DFT results

| compound | symmetry | method | remark | site magnetic moment (max.) [μ_B] | saturation magnetization [T] | absolute spin polarisation at the Fermi level [%] |
|---|---|---|---|---|---|---|
| YNiRuIrPdZn | Cm | r2SCAN meta-GGA | the magnetic order is undecided | 0.85 | 0.02 | 4 |